Simulation summary

With DFT-r2SCAN, we obtain for an In atom (with a share of the trapped electrons; neighbours O at 2.11, 2.12, 2.17 and 2.20 Å; nearest metal Zn at 2.60 Å; 2.17 Å from the defect) at an O vacancy with one H 3.7 Å away (charge -1; as H on metal; the missing O was bonded to 1 In, 1 Ga and 2 Zn; the metals nearest to the vacant site are Zn at 1.6 Å, In at 2.0 Å, In at 2.2 Å, Zn at 2.3 Å and Ga at 3.0 Å) in amorphous InGaZnO_x (In/Ga/Zn molar ratio 4/2/3) (remark: such values missed their lab check, which had only other elements; a learned potential made the glass; it may ionize in a larger cell; metals trap two of the electrons, and in HSE06 such forms are almost never as stable as charge +1) a ¹¹⁵In quadrupole coupling C_Q (eQV_zz/h) of -187 MHz and an electric field gradient asymmetry parameter of 0.26.
Calculations on the removal of one surface atom as GeCl4(g) on clean p(2×2)-reconstructed Ge(100) surface with asymmetric (buckled) dimers after uptake of 9.4 Cl atoms/nm² (surface area of 1.28 nm² per cell) with rev-vdW-DF2//r2SCAN+rVV10 (remark: not checked against measurements; a rebuilt layer, which a real surface needn't reach; an upper bound) yield a minimum removal energy over the sites sampled, any ligands coming from the surface of 1.12 eV.
With r2SCAN+rVV10, we obtain for a Si atom (bonded to C and 3 Cl) of intact adsorbed SiMeCl3 on bare Ru(0001) surface (at a coverage of 0.99/nm²) (remark: at best metastable, as a reacted form is lower) a r(Si-C) of 1.83 Å, a shortest Si-Cl bond distance of 2.03 Å, a maximum bond distance r_max(Si–Cl) of 2.07 Å and a vertical distance above the highest heavy atom of the adsorbate-free surface of 3.6 Å.
Calculations on a metal with a share of the trapped electrons at an O vacancy holding one H (charge -1; with two electrons trapped on metals) in low-density non-crystalline InGaZnO₄ (mass density 5.53 g/cm³) with r2SCAN ΔSCF (remark: not checked against measurements; a learned potential made the glass; without the cell's charged background, about 0.2 eV higher per unit of positive charge; some sites may ionize in a larger cell; some sites include a lasting rearrangement of the glass; most sites are probably less stable than at charge +1) yield a site-averaged Ga 2p CLS (5 Ga sites, site BE minus mean Ga BE in the defect-free film) of -0.80 eV, a minimum Ga 2p core-level binding-energy shift over 5 Ga sites (relative to the Ga mean in the defect-free film) of -1.20 eV and a Ga 2p core-level binding energy shift relative to the Ga average in the defect-free film (maximum over 5 sites where the atom is Ga) of -0.37 eV.
Calculations on an O atom (bonded to 1 In and 2 Ga; 3.77 Å from the defect) at an O vacancy (charge +2; the missing O was bonded to 3 Ga; nearest metals Ga at 1.8 Å, Ga at 1.9 Å, Ga at 3.3 Å, Ga at 3.5 Å and Ga at 3.6 Å) in amorphous ternary oxide containing indium and gallium in a mole ratio of 1 to 5 with HSE06 on r2SCAN geometries (remark: such values missed their lab check; a learned potential made the glass; includes a lasting rearrangement of the glass; the sign means little, as η is near 1) yield a C_Q (e²qQ/h) of ¹⁷O of 4.23 MHz.
Calculations on HfO₂:Gd (Pca2₁, 6.25% cation-site substitution, 1.56% of O sites vacant for charge balance) ((001) layer under equibiaxial strain of +1%, one Hf₃₀Gd₂O₆₃ special quasi-random cell, domain-wall-free switching through Pbcm with oxygen displaced across the cation layers) with DFT-r2SCAN (remark: not checked against measurements) yield a ferroelectric switching barrier of 177.7 meV per formula unit, an energy of the polarization-reversed state with respect to the starting state, for a fixed dopant arrangement of 4.4 meV per formula unit and a half of the polarisation reversal 2P_s along the c-axis of 69.6 μC/cm2.
With DFT (LDA), we obtain for a 4-layer GaSe slab stacked AbbA BaaB AbbA BaaB from bottom to top (site letters run upward through the stack, cations lowercase and anions uppercase) (remark: not checked against measurements) a change in average atomic-site electrostatic potential from layer 1 to layer 2 (numbered from the bottom up) of 10.3 mV, a change in average atomic-site electrostatic potential from layer 2 to layer 3 (numbered from the bottom up) of 0.0 mV and a change in average atomic-site electrostatic potential from layer 3 to layer 4 (numbered from the bottom up) of -10.3 mV.
Calculations on the sublimation of 2 mol of solid BeCl₂ to 1 mol of gaseous Be₂Cl₄ (framework structure with I41/acd symmetry and 16 formula units per primitive cell) with rev-vdW-DF2 (remark: this method missed its lab check on differences between like compounds) yield a ZPE(gas) − ZPE(crystal) of -4.1 kJ/mol.
Calculations on the reaction WH2Cp2* + H* → WHCp2* + H2* on W(110) with rev-vdW-DF2 (remark: this method missed its lab check; an adsorbate's ring lies on the surface, and has nearly left its metal; the barrier may be far too high, as the path may not begin at the reactant's lowest pose) yield an activation barrier from reactants adsorbed at infinite separation of 1.85 eV.
Calculations on a rearranged form of fluorinated hexagonal La2O3(0001), with F, after adsorbing 5.0 HF per nm² (1.20 nm² cell) with r2SCAN+rVV10 (remark: a rebuilt layer, which a real surface needn't reach; from a provisional projection) yield a mean F-La ICOHP for added F bonded to 2 La of -3.28 eV and a ⟨ICOBI⟩(F–La), added F, CN_La = 2 of 0.38.
Calculations on a substitutional palladium impurity at the gallium site in CuAu-I ordered In₀.₅Ga₀.₅As (M_tot = 1 μ_B at q = 0, M_tot = 0 μ_B at q = -1) with DFT-r2SCAN (remark: one charge would lose its carrier to a band; such values missed their lab check) yield an effective mode energy in charge state 0, one-dimensional 0/-1 configuration coordinate of 8 meV, a ΔE_rel at q = -1, initial geometry q = 0 of 0.10 eV, a Huang–Rhys factor on the q = -1 potential energy surface, starting from the q = 0 structure of 11 and an effective mode energy in charge state -1, one-dimensional 0/-1 configuration coordinate of 8 meV.
Calculations on the band of the O-H stretch of hydrogen-bonded OH bonded to Al and Si (one mode per cell) at the reacting site after the step Al-O-H* + Hf(NMe2)4 → Al-O-Hf(NMe2)3* + HNMe2 (earlier: AlMe3 monomer binds at O-H and loses Me as CH4, then H2O replaces the grafted group's Me with OH, releasing CH4 (twice)) on hydroxylated (101) face of α-cristobalite SiO₂ with 4.9 OH nm⁻² present as single silanols (in-plane cell area of 1.6 nm²) with r2SCAN+rVV10 (remark: the product may have lower forms) yield a d_avg of the bonds involved in the stretching mode of 0.988 Å, a bond-parallel Cartesian force constant k_∥ between the two bonded atoms of 39.1 eV/Å² and a H···O hydrogen bond distance of 2.07 Å.